DFT results

crystal & functional & remark & electronic dielectric constant & static dielectric constant \\
\hline
non-crystalline Ti$_{0.79}$Pb$_{0.21}$O$_{1.79}$ & r2SCAN+rVV10 & a learned potential made the glass & 5.35 & 32.4 \\
non-crystalline Ti$_{0.92}$La$_{0.08}$O$_{1.96}$ & r2SCAN+rVV10 & a learned potential made the glass & 5.46 & 33.1 \\
amorphous Si79Al21 oxynitride with 27% N & r2SCAN+rVV10 & a learned potential made the glass & 2.67 & 5.50 \\
amorphous Si83B17 oxynitride with 60% N & r2SCAN+rVV10 & a learned potential made the glass; the cells have voids & 3.23 & 6.16 \\
non-crystalline In$_{0.55}$Zn$_{0.24}$Sn$_{0.21}$O$_{1.485}$ & r2SCAN+rVV10 & a learned potential made the glass & 4.47 & 16.7 \\
non-crystalline ZrO$_2$-TiO$_2$-Al$_2$O$_3$ (25.7 mol% TiO$_2$ and 11.7 mol% Al$_2$O$_3$, balance ZrO$_2$) & r2SCAN+rVV10 & a learned potential made the glass & 4.50 & 23.5 \\
non-crystalline Hf$_{0.62}$Si$_{0.38}$O$_x$N$_y$ (N/(N+O) = 0.5) & r2SCAN+rVV10 & a learned potential made the glass & 4.74 & 15.7 \\
non-crystalline TiO$_2$-Ta$_2$O$_5$-Nb$_2$O$_5$-BaO (16.9 mol% Ta$_2$O$_5$, 6 mol% BaO and 3.6 mol% Nb$_2$O$_5$, balance TiO$_2$) & r2SCAN+rVV10 & a learned potential made the glass & 4.90 & 24.7 \\
non-crystalline Hf$_{0.9}$Al$_{0.1}$O$_x$N$_y$ (N/(N+O) = 0.14) & r2SCAN+rVV10 & a learned potential made the glass & 4.65 & 20.1 \\
non-crystalline Ga$_2$O$_3$-SiO$_2$-In$_2$O$_3$-ZnO (36.6 mol% SiO$_2$, 10.7 mol% ZnO and 6.1 mol% In$_2$O$_3$, balance Ga$_2$O$_3$) & r2SCAN+rVV10 & a learned potential made the glass & 3.17 & 9.00 \\
non-crystalline SnO$_2$-GeO$_2$-WO$_3$ (30 mol% GeO$_2$ and 20 mol% WO$_3$, balance SnO$_2$) & r2SCAN+rVV10 & a learned potential made the glass & 3.61 & 11.1 \\
non-crystalline In$_2$O$_3$-SnO$_2$-MgO-SiO$_2$ (27.8 mol% SnO$_2$, 26.4 mol% MgO and 6.9 mol% SiO$_2$, balance In$_2$O$_3$) & r2SCAN+rVV10 & a learned potential made the glass & 4.05 & 14.5 \\
non-crystalline In$_2$O$_3$-MgO-SiO$_2$ (33.3 mol% MgO and 27.8 mol% SiO$_2$, balance In$_2$O$_3$) & r2SCAN+rVV10 & a learned potential made the glass & 3.66 & 11.9 \\
non-crystalline HfO$_2$-BaO-La$_2$O$_3$ (40.2 mol% BaO and 3.1 mol% La$_2$O$_3$, balance HfO$_2$) & r2SCAN+rVV10 & a learned potential made the glass & 3.78 & 16.4 \\
non-crystalline Si$_{0.68}$Al$_{0.32}$O$_x$N$_y$ (N/(N+O) = 0.49) & r2SCAN+rVV10 & a learned potential made the glass & 3.29 & 7.82 \\
non-crystalline As$_{13}$S$_{31}$Se$_{56}$ & r2SCAN+rVV10 & a learned potential made the glass & 6.66 & 8.13 \\